We ran rev-vdW-DF2 on the elementary step *Al(CH3CH(CH2)CH3)2 → *Al(CH3CH(CH2)CH3) + *CH3CH(CH2)CH3 over the Al–Ru-terminated RuAl (110) facet (remark: this method missed its lab check) and found that its activation energy from the adsorbed reactant is 0.16 eV.
We ran optB88-vdW//rev-vdW-DF2 on the dissociation step CF(a) → C(a) + F(a) on Ru(0001) with a pre-existing adlayer of 5.9 I atoms per nm² (supercell area of 1.02 nm²) (remark: the same calculation in rev-vdW-DF2 missed its lab check on clean surfaces' barriers) and found that its activation energy from the adsorbed reactant is 1.08 eV, its activation barrier for the back reaction starting from separately adsorbed products is 1.28 eV and its difference in gas-referenced transition-state energy between the covered and clean surfaces (covered − clean) is 0.55 eV.
When AlClI3(a) → AlClI2(a) + I(a) on the Al-terminated (100) face of NiAl is calculated with optB88-vdW//rev-vdW-DF2 (remark: the same calculation in rev-vdW-DF2 missed its lab check; an adsorbate has partly split), the activation energy from the adsorbed reactant is 0.02 eV.
When the reaction Ir(MeCp)(cod)* → Ir(cyclo[C(CH2)CHCHCHCH])(cod)* + H* on Ir(111) precovered with 5.6 NH per nm² (1.61 nm² cell, cod: 1,5-cyclooctadiene) is calculated with r²SCAN+rVV10//rev-vdW-DF2 (remark: the same calculation in rev-vdW-DF2 missed its lab check on clean surfaces' barriers; the layer has a lower arrangement that the search missed; the barrier may be too high, as the path starts above the reactants' lowest state; the search may have missed a lower arrangement of the layer), the activation energy from the adsorbed reactant is 1.12 eV.
We ran rev-vdW-DF2 on the reaction Al(N(CH3)2)3* → Al(N(CH3)2)2* + N(CH3)2* on Al-terminated θ-CuAl2(001) precovered with 1.1 iPr-amd per nm² (1.83 nm² cell, iPr-amd: N,N'-diisopropylacetamidinate) (remark: this method missed its lab check on clean surfaces' barriers; the surface itself rearranges) and found that its activation energy from the adsorbed reactant is 1.08 eV.
We ran rev-vdW-DF2 on the reaction cyclo[CH2CH2CHCHCH]* → CpH* + H* on Rh(100) (remark: this method missed its lab check) and found that its activation energy from the adsorbed reactant is 0.20 eV.
We ran optB88-vdW//rev-vdW-DF2 on the reaction Hf(N(CH3)2)3(NH)* → Hf(N(CH3)2)3N* + H* on Hf/N-terminated HfN(100) (remark: the same calculation in rev-vdW-DF2 missed its lab check) and found that its activation energy from the adsorbed reactant is 1.60 eV.
When the reaction CH2* → CH* + H* on Al/Rh-terminated RhAl(110) precovered with 5.9 Al(CH3) per nm² (1.01 nm² cell) is calculated with r²SCAN+rVV10//rev-vdW-DF2 (remark: the same calculation in rev-vdW-DF2 missed its lab check on clean surfaces' barriers; the surface itself rearranges; only an estimate, as no saddle converged), the activation energy from the adsorbed reactant is 1.68 eV and the difference in gas-referenced transition-state energy between the covered and clean surfaces (covered − clean) is 1.67 eV.
We ran RPBE//rev-vdW-DF2 on the reaction SiH4* → SiH3* + H* on Co/Si-terminated CoSi(100) precovered with 1.9 (Cp) per nm² (supercell area of 1.56 nm²) and found that its activation energy from the adsorbed reactant is 0.21 eV, its activation barrier for the back reaction starting from separately adsorbed products is 0.40 eV and its ETS − E(gas-phase reactant) is -0.38 eV.
We ran RPBE//rev-vdW-DF2 on SiH3N(CH3)2_ad → N(CH3)2_ad + SiH3_ad on Br-precovered Mo3Si(110) (Si-term., 7.4 Br_ad/nm²) (supercell area of 1.35 nm²) (remark: the reactant is unbound in this method, so this means little) and found that its activation energy from the adsorbed reactant is 4.75 eV.
We ran RPBE//rev-vdW-DF2 on the acac-release step BH2OC(CH3)(CHC(CH3)(O))* ⟶ acac* + BH2* at the Mo(110) surface (acac: acetylacetonate) (remark: a lower, chelated state may have been missed) and found that its activation energy from the adsorbed reactant is 0.53 eV.
When the reaction Al(N(CH3)3)* → Al* + N(CH3)3* on Al/Cu-terminated η2-CuAl(001) (axes b < c < a) is calculated with RPBE//rev-vdW-DF2, the activation energy from the adsorbed reactant is 0.68 eV.